Calculated properties

Q: What does DFT-HSE06 give for BaPb2F6 in Immm, no. 71 (at 10 GPa)?
A: The calculated smallest direct gap is 6.208 eV.

Q: What does DFT-HSE06 give for ordered ZnS0.75Te0.25 in R3m, no. 160 (-1.5% uniaxial strain along [0001])?
A: The calculated smallest direct gap is 1.261 eV, the energy relative to the unstrained cell is 1.687 meV/atom and the uniaxial stress, positive in tension is -1.616 GPa.